Calculated properties

Mg₂Zn₂SeS₃ [No. 5]
functional: DFT-PBEsol
highest Γ-point phonon frequency of the simulation cell: 345.6 cm^-1
alloy formation enthalpy from the I4̄2d parent compounds MgZnSe₂ and MgZnS₂: 4.117 meV/atom

ZnCdSe₂ [No. 115]
functional: DFT-r2SCAN
mean atomic volume: 26 Å^3/atom